compound & system & method & remark & E_ads (negative for stable adsorption) [eV] \\
\hline
trisilylamine adsorbed on α-cristobalite SiO2(101) with 4.9 single silanols per nm² & coverage 0.61 per nm², intact & r²SCAN+rVV10 & this method missed its lab check & -0.50 \\